First-principles data

trigonal Cu1 Te2 Y1 [P-3m1, no. 164] by HSE06 -> crystallographic density Dx 6.436 g/cm^3, average nearest-neighbour interatomic distance 2.932 angstrom, unit cell dimension a 4.242 angstrom, c 6.749 angstrom, avg. NN distance at the Cu site (6 neighbors) 2.886 angstrom
ScGaWO6 [P-31c] by r2SCAN -> calculated band gap Eg 2.66 eV
Pt4AuCu [P4/mmm] by vdW-DF -> density of electronic states g(E) within roughly 0.2 eV on either side of the Fermi level 1.217 states/eV per atom
monoclinic As1 P3 Si2 Sr2 [C2, no. 5] by r2SCAN -> harmonic mean of the directional hole effective masses 0.395 m0, ω_max(Γ) of the simulation cell 482.4 cm⁻¹, ΔE_mix vs. I-42d SrSiAs2 and I-42d SrSiP2 1.623 meV/atom
RbK2P [Fm-3m] by PBEsol (remark: without LO-TO splitting) -> highest-frequency Γ mode without LO–TO splitting 136 cm⁻¹
triclinic Pt4 S4 Si1 Sn3 [P1, no. 1] by r2SCAN -> average bond length from Sn to its 4 closest atoms 2.583 angstrom
tetragonal PbTiO3 [P4mm], -3.6% uniaxial strain along [100], other dimensions held by r2SCAN -> average nearest-neighbour interatomic distance 1.983 angstrom, minimum first-shell distance around Pb 2.487 angstrom, maximum first-shell bond length around lead 2.743 angstrom
BaCaBi2O4I2 [Amm2] by HSE06 (remark: doubtful: two programs disagree under PBEsol) -> average bond length from Ba to its 4 closest atoms 2.637 angstrom
orthorhombic Mg1 O3 V1 [Cmcm, no. 63], -1% [001] uniaxial strain by SCAN+rVV10 -> max. atomic spin moment ms 1.014 μB
rhombohedral strontium carbonate [R3m, no. 160], +1.5% [0001] uniaxial strain by PBE0-1/3 -> calculated Eg (direct) 7.994 eV, energy relative to the unstrained structure 0.191 meV/atom, uniaxial stress σ (positive in tension) 0.683 GPa
tetragonal Cu2 Nb1 Pt1 [P4/mmm, no. 123] by PBEsol -> K0 194 GPa
tetragonal Au1 Ga2 Zr1 [P4/mmm, no. 123], at a pressure of 1.5 GPa by LDA -> density of electronic states g(E) within roughly 0.2 eV on either side of the Fermi level 0.352 states/eV per atom, average Fermi velocity 6.537 10⁵ m/s
cubic Al4 La1 Y1 [F-43m, no. 216] by r2SCAN -> min. optical phonon freq. at Γ (imag. as negative) 135.5 cm⁻¹
orthorhombic strontium dioxide [Cmcm, no. 63], cell parameters taken from CaO2 by HSEsol -> calculated Eg (direct) 5.045 eV
Mg2Mn2Ti [I4/mmm] by MACE-MPA-0 (machine-learned potential) -> K0 52 GPa
LiLa2NbO6 [P21/c], -0.5% biaxial strain in the (001) plane by HISS -> calculated Eg (direct) 5.939 eV